Computed values

Crystal & Symmetry & Theory & Result \\
\hline
VSiO(PO$_4$)$_2$ & P$\bar{1}$ & r²SCAN+U & ΔG(*OH) 0.15 eV \\
RbMoO(PO4)Cl & P4/nmm & r²SCAN+U & ΔG(*OH) 1.08 eV; oxygen evolution overpotential η 1.01 V; ΔG_O* − ΔG_OH* 2.24 eV; distance of the descriptor ΔG(*O) − ΔG(*OH) from 1.6 eV 0.64 eV \\
CrVO$_3$ & Ibca & r²SCAN+U & ΔG(*OH) 0.37 eV; oxygen evolution overpotential η 0.48 V; ΔG_O* − ΔG_OH* 1.69 eV \\
GaCrMo$_2$O$_8$ & Cm & r²SCAN+U & ΔG(*OH) 0.20 eV; oxygen evolution overpotential η 0.68 V; ΔG_O* − ΔG_OH* 1.41 eV; distance of the descriptor ΔG(*O) − ΔG(*OH) from 1.6 eV 0.19 eV \\
FeCrO(PO$_4$) & C2/c & r²SCAN+U & ΔG(*OH) -0.21 eV; oxygen evolution overpotential η 0.91 V; ΔG_O* − ΔG_OH* 0.88 eV; distance of the descriptor ΔG(*O) − ΔG(*OH) from 1.6 eV 0.72 eV \\
Sr$_4$U$_2$O$_9$ & P2$_1$/c & r²SCAN+U & ΔG(*OH) -0.66 eV; oxygen evolution overpotential η 1.56 V; ΔG_O* − ΔG_OH* 0.56 eV; distance of the descriptor ΔG(*O) − ΔG(*OH) from 1.6 eV 1.04 eV \\
MgFe3Ge2O8 & R-3m & r²SCAN+U & ΔG(*OH) -0.73 eV \\
Ba3V4O13 & C2/c & r2SCAN & ΔG(*OH) -0.54 eV; ΔG_O* − ΔG_OH* 2.50 eV; distance of the descriptor ΔG(*O) − ΔG(*OH) from 1.6 eV 0.90 eV \\